Simulation summary

Calculations on Si: silicon with 1 B and 3 N added, and 3 Si removed, structure 4c43e3 with PBEsol yield an E_rel (start = 0) of 0.13 eV.